DFT results

GGA-PBE gives a neutral Zn vacancy in Mg3Zn2O5 (C2/m) (30-atom cell, from the pure elements) an E_form of 4.43 eV.